Calculations on Y2ScAg3O6 (space group C2/m) with r2SCAN yield a mean distance from Ag to its 2 nearest neighbours of 2.064 Å.